DFT results

ωB97X-D3(BJ) predicts that gaseous TiF(OH)3⁻ (doublet, anion of: fluorotrihydroxotitanium) has a largest O-Ti-O angle of 109 degrees.

ωB97X-D3(BJ) gives gaseous Ti(iPr)(OMe)3⁻ (doublet, anion of: isopropyltrimethoxotitanium) a largest O-Ti-O angle of 122 degrees.